Calculations on BaSrCd4Sb4 [P2/m] with PET-OMat-S (machine-learned potential) yield a Hill-averaged shear modulus G_H of 15.32 GPa and a Young's modulus E in the Hill approximation of 40.18 GPa.